Within DFT-r2SCAN, orthorhombic ordered Mg₀.₂₅Cd₀.₇₅O (Amm2) is found to have a volume of 16 Å³ per atom.

Within revPBE, a tetragonal hafnium(IV) oxide(100) slab (P4₂/nmc) (slab thickness = 5.4 Å) is found to have an ionization potential of 4.6 eV.